TiNbPd₈ (R3̄m, rhombohedral)
functional: DFT-r2SCAN
net spin moment: 0.0 μB/atom

Hf10N13 (C2/m)
functional: DFT-r2SCAN
net spin moment: 0.0 μB/atom

BaAc₂MgO₅ (I4/mcm, tetragonal)
functional: DFT-r2SCAN
net spin moment: 0.0 μB/atom

Ca₃Au₂Si₂ (Imm2, orthorhombic)
functional: DFT-r2SCAN
net spin moment: 0.0 μB/atom

Ca₃Zr₂Ta₂N₈ (C2, monoclinic)
functional: DFT-r2SCAN
net spin moment: 0.0 μB/atom

farringtonite Mg₃(PO₄)₂ (P2₁/c, monoclinic)
functional: DFT-r2SCAN
net spin moment: 0.0 μB/atom

HfCl4 (P2/c)
functional: r²SCAN+rVV10
net spin moment: 0.0 μB/atom

WRe47 (P-62m)
functional: DFT-r2SCAN
net spin moment: 0.0 μB/atom

RbPrSe2 (R-3m)
functional: r²SCAN+rVV10
remark: 4f moments left out
net spin moment: 0.0 μB/atom

Eu₂Ir₂GaC (Immm, orthorhombic)
functional: DFT-r2SCAN
net spin moment: 2.3 μB/atom

Y₃O₄I (Cmcm, orthorhombic)
functional: DFT-r2SCAN
net spin moment: 0.0 μB/atom

Au3NbTe4 (P-43m)
functional: r²SCAN+rVV10
net spin moment: 0.0 μB/atom

Ba2ThN2 (P-3m1)
functional: r²SCAN+rVV10
net spin moment: 0.0 μB/atom

Ni₇CuSb₂ (C2/m, monoclinic)
functional: DFT-r2SCAN
net spin moment: 0.0 μB/atom

cubic In₂Ge₂O₇
functional: r²SCAN+rVV10
net spin moment: 0.0 μB/atom

Ba₃SrO₄ (R3̄m, rhombohedral)
functional: DFT-r2SCAN
net spin moment: 0.0 μB/atom